Computed values

At the r2SCAN+rVV10 level, a single Ru adatom on freestanding graphene with one C vacancy, lattice expanded 6% in both in-plane directions (at the energy maximum along the penetration reaction coordinate) (remark: the spin state depends on the k-mesh) shows a Hirshfeld magnetic moment of Ru of 0.98 μ_B and a total spin moment M_tot of 1.04 μ_B.